First-principles data

| compound | case | method | remark | Zr 3d initial-state CLS (binding-energy scale, perfect-crystal reference) of one atom at a distance of 2.0 Å from the defect centre [eV] | Zr 3d initial-state CLS (binding-energy scale, perfect-crystal reference) of one atom at a distance of 2.3 Å from the defect centre [eV] | Zr 3d initial-state CLS (binding-energy scale, perfect-crystal reference) of one atom at a distance of 2.7 Å from the defect centre [eV] | Zr 3d initial-state CLS (binding-energy scale, perfect-crystal reference) of one atom at a distance of 3.3 Å from the defect centre [eV] | Zr 3d initial-state CLS (binding-energy scale, perfect-crystal reference) of one atom at a distance of 3.9 Å from the defect centre [eV] |
|---|---|---|---|---|---|---|---|---|
| m-ZrO2 | Cl-F pair (Cl_{O}–F_{O}), +2 charge state, on the oxygen site with 3 zirconium neighbors between 2.05 and 2.16 Å | r2SCAN meta-GGA | such values missed their lab check, which had only other elements | 0.54 | 0.64 | 0.64 | 0.38 | 0.55 |